At the r2SCAN+rVV10 level, a surface O atom (bonded to 2 Zr, and to Si of the adsorbate; 0.1 Å above the adsorbate-free surface's top heavy atom) beside reacted SiF4 (split into F3Si (on O and Zr) and F (on Zr)) on bare monoclinic-phase ZrO2 (-111) substrate (coverage 0.75 per nm²) (remark: other products may be lower) shows a smallest bond length d(O–Zr) of 2.24 Å, a longest O–Zr bond of 2.28 Å and a length of the O-Si bond to the adsorbed species of 1.59 Å.